r2SCAN+rVV10 shifted to the HSE06 gap predicts that the potassium lithium copper chloride K₂LiCuCl₆ (P2₁/c, no. 14) has a static refractive index n(0) of 2.25, an ε_inf of 5.08, a refractive index at 589 nm of 3.54, a zero-frequency electronic birefringence Δn(0) of 0.427, a birefringence at a wavelength of 589 nm of 2.542 and a direct optical absorption onset E_onset at 1 μm⁻¹ of 1.57 eV.

DFT-r2SCAN gives the Ca-Mg-Pd compound CaMg₄Pd₂ (P4₂/mnm, no. 136) a reflectivity at 450 nm of 63 %, a reflectivity at 550 nm of 74 %, a reflectivity at 633 nm of 77 % and a reflectivity at 650 nm of 78 %.